Computed values

At the PET-MAD-S 1.6 (machine-learned potential) level, AgCuZnSiSe4 (I-4, #82) ((100) in-plane biaxial strain of -1%) shows a volume of 22.5 Å³/atom. At the r²SCAN level, La2FeNiO6 (R-3, #148) (remark: doubtful) shows a volume of 11.7 Å³/atom. At the HSEsol level, LiCuGa2Se3S (P1, #1) shows a volume of 21.1 Å³/atom. At the HISS level, dihafnium selenide (Hf2Se) (P6_3/mmc, #194) shows a volume of 20.7 Å³/atom.